Simulation summary

Mn6FePtN2 (P4/mmm)
functional: PET-OMat-S (machine-learned potential)
lowest optical-branch frequency at the BZ center (negative for an imaginary mode): 79.83 cm⁻¹

ScSbSeTe2, two-dimensional structure, in-plane εxx = εyy = +2%
functional: r2SCAN meta-GGA
lowest optical-branch frequency at the BZ center (negative for an imaginary mode): 45.32 cm⁻¹